We ran r2SCAN+rVV10 on Mg and Nb co-doped wurtzite GaN (25% and 12.5% of cation sites, respectively) (fully relaxed, one Ga$_{30}$Mg$_{12}$Nb$_6$N$_{48}$ SQS, uniform switching through the layered hexagonal (P6_3/mmc) structure) and found that its mean anion travel with respect to the cation sublattice is 1.241 angstrom and its mean effective charge of an anion over its switching displacement is -3.02 e.
We ran r2SCAN+rVV10//rev-vdW-DF2 on the reaction Mo(N(CH3)2)4(g) + 2 NH3(g) → Mo(s) + 2 CH3NCH2(g) + 4 CH3NH2(g) (remark: this method missed its lab check, putting depositions too far uphill) and found that its electronic energy change of the reaction, ΔE is 1.34 eV, its Gibbs reaction energy at 200 °C, all gases at 1 bar each is -1.18 eV, its Gibbs reaction energy at 300 °C, all gases at 1 bar each is -1.68 eV and its Gibbs reaction energy at 400 °C, all gases at 1 bar each is -2.18 eV.
We ran r2SCAN-D4//PBE0-D3(BJ) on the gas-phase reaction TaCl4Br → TaCl4 + Br and found that its BDE_298 is 295.7 kJ/mol.
We ran r2SCAN+rVV10 on wurtzite AlN with In on 16.7% of the cation sites, with the dopants confined to every second basal plane (stress-free, Al40In8N48 cell, lowest unconstrained path found for polarization reversal in 48 formula units) (remark: not checked against measurements) and found that its activation barrier for ferroelectric switching is 96.3 meV per formula unit.
When the (Al$_{Si}$–F$_{O}$) defect complex in quartz (silicon(IV) oxide) (P3$_2$21) (charge -1, spin 1/2, about C1 symmetry, nucleus: O with 2 Si at 1.60 to 1.63 Å, 1.63 Å from the atom with the most spin) is calculated with HSE06 (remark: this charge is never the stable one), the isotropic hyperfine parameter a for ¹⁷O is -41.9 MHz, the A$_{dip}$(¹⁷O) (A∥ = A$_{iso}$ + 2A_dip) is -5.06 MHz, the electric quadrupole interaction constant eQV_zz/h of O-17 is -5.47 MHz, the asymmetry parameter η is 0.19, the N↑ − N↓ in the atom's Voronoi cell is 0.033 electrons and the s-orbital spin population in the atom's PAW sphere is 0.005 electrons.
When wurtzite Al$_{0.67}$Sc$_{0.33}$N co-doped with Be on 4.17% of cation sites and O on 4.17% of anion sites (zero pressure, one Al$_{30}$Sc$_{16}$Be$_2$N$_{46}$O$_2$ SQS, single-domain state) is calculated with LDA (remark: not checked against measurements), the C$_{11}$ is 290 GPa, the C$_{12}$ is 146 GPa, the C$_{13}$ is 129 GPa, the C$_{33}$ is 177 GPa and the C$_{44}$ is 100 GPa.
When a Ga atom (bonded to 4 O; 3.77 Å from the defect) at an O vacancy (charge 0; the missing O was bonded to 2 In, 1 Ga and 1 Zn; nearest metals Ga at 1.6 Å, Zn at 1.7 Å, In at 2.5 Å, In at 3.2 Å and Ga at 3.8 Å) in low-density amorphous InGaZnO$_4$ (5.24 g/cm³) is calculated with r2SCAN (remark: not checked against measurements; a learned potential made the glass; with the core hole its sign may differ), the initial-state Ga 1s core-level binding energy shift relative to the Ga average in the defect-free film is -0.05 eV and the Ga 1s binding energy shift without final-state effects, relative to the same atom in the absence of the defect is -0.04 eV.
When gaseous Ru(allyl)Cl(CO)2 (name: (allyl)dicarbonylchlororuthenium) is calculated with ωB97M-V//ωB97X-D3(BJ), the weight of Ru-centered 4d orbitals in the vertical-ionization hole orbital is 55 %, the weight of Cl-centered 3p orbitals in the vertical-ionization hole orbital is 25 %, the weight of C-centered 2p orbitals in the vertical-ionization hole orbital is 11 %, the weight of O-centered 2p orbitals in the vertical-ionization hole orbital is 6 % and the root-mean-square (RMS) radius of the orbital from which the electron is removed in vertical ionization is 1.8 angstrom.